First-principles data

compound	case	functional	remark	result
V_N–O complex near the Si3N4/polar Al0.25Ga0.75N interface	3.9 Å inside Al0.25Ga0.75N from interface 1, where its (0001) metal face meets Si3N4	TASK	one site in one model; the same calculation in HSE06 missed its lab check	+1/-1 trap level above the Al0.25Ga0.75N valence band edge 3.61 eV
interstitial H near the interface of Al2O3 on Al0.25Ga0.75N(0001)	4.6 Å into the amorphous Al2O3 from interface 2, the N face, (000-1), of Al0.25Ga0.75N against Al2O3, bonded to 1 O at charge +1, bonded to 2 Al at charge -1	r2SCAN	one site in one model; its depth differs with its charge; the same calculation in HSE06 missed its lab check	+1/-1 trap level above the Al0.25Ga0.75N valence band edge 2.51 eV
O vacancy in the near-interface region of SiO2 on polar-face Al0.25Ga0.75N	2.7 Å inside the a-SiO2 layer, measured from interface 2 with the N-face (000-1) of Al0.25Ga0.75N, site bonded to 2 Si atoms	HSE06	one site in one model; a metastable level; not converged with the cell's size; this method missed its lab check	+1/0 trap level above the Al0.25Ga0.75N valence band edge 2.58 eV; trap level (+1/0) below E_C of Al0.25Ga0.75N 1.14 eV; defect level (+1/0) above E_V of a-SiO2 3.43 eV; separation between the amorphous SiO2 conduction-band edge and the +1/0 trap level, E_C − E_t 4.04 eV